Simulation summary

When the reaction Cl* + H* → HCl(g) (recombinative desorption) at neighbouring atoms of two dimers in one row (Ge-Cl and Ge-H) on otherwise H-covered Ge (001)-2×1 surface with −1.5% in-plane lattice strain (surface supercell of 2.48 nm²) is calculated with HSE06-D3(BJ)//r2SCAN+rVV10 with a ωB97M-V cluster correction (remark: r2SCAN+rVV10 missed its lab check on barriers; no saddle was found), the activation barrier is 2.45 eV and the overall barrier (largest rise from any state to a later one, desorption included) is 2.45 eV.

When the reaction O-H* + O-Sn(iPr)(NMe2)2* → (O)2Sn(iPr)(NMe2)* + HNMe2 (later ligand exchange; following O-H* + Sn(iPr)(NMe2)3 → O-Sn(iPr)(NMe2)2* + HNMe2; the grafted Sn is bonded to one O of the surface) on a-SiO₂ surface with an areal OH density of 4.1 × 10¹⁴ cm⁻² (simulation cell of area 1.45 nm²) is calculated with rev-vdW-DF2//r2SCAN+rVV10 (remark: r2SCAN+rVV10 missed its lab check on barriers; may be largely strain; one patch of a glass that a learned potential made), the activation barrier is 0.24 eV, the reverse barrier (from the adsorbed products) is 0.40 eV and the overall barrier (largest rise from any state to a later one, desorption included) is 0.74 eV.

When the reaction SnH4(g) + H* → SnH3* + H2(g) (exchange with a surface group; the molecule's Sn atom gives one of its own H atoms to the leaving group, and takes the surface's) at a surface Si atom at a step's edge on H-covered Si(001)-2×1 with unrebonded SB steps (4.73 nm² cell) is calculated with ωB97M-V//r2SCAN+rVV10 (remark: not checked against measurements), the activation barrier (from the adsorbed state) is 2.25 eV, the transition-state energy (relative to the separated reactants) is 1.94 eV, the reverse barrier (from the adsorbed products) is 2.33 eV and the overall barrier (largest rise from any state to a later one, desorption included) is 2.25 eV.

When the etch step (*GeH)(*Si)2Si(OH) + H2O(g) + H2O(g) → (*GeH)(*Si)Si(OH)2 + *SiH + H2O(g) (H2O breaking the Si-Si back bond, with a second H2O as the proton's relay) on Si₀.₅Ge₀.₅(100) surface with OH on the Si atom and H on the Ge atom of every dimer, on alternating sides of the dimer row (Si site with initial bond lengths Si–O 1.66 Å, Si–Si 2.35 and 2.36 Å, Si–Ge 2.47 Å, cleavage of the 2.36 Å bond, 1.22 nm² surface cell) is calculated with HSE06-D3(BJ)//r2SCAN+rVV10 (remark: r2SCAN+rVV10 missed its lab check on barriers; one random arrangement of the alloy), the activation barrier (from the adsorbed state) is 1.89 eV, the transition-state energy (relative to the separated reactants) is 0.64 eV and the reverse barrier (from the adsorbed products) is 1.69 eV.